| Crystal | Symmetry | Case | Method | Remark | net magnetization [μB per atom] |
|---|---|---|---|---|---|
| MnSiO3 | #148 | keeping the MnGeO3 lattice | HSE06 hybrid DFT | - | 0.0 |
| K2MnCl4Br2 | I4/mmm | - | r2SCAN+SOC | - | 0.3 |
| NbCo2Zn | Fm-3m | +2.4% biaxial strain in the (001) plane | GGA-PBEsol | - | 0.2 |
| BaIrSnO6 | #149 | - | r2SCAN meta-GGA | not the ground state | 0.3 |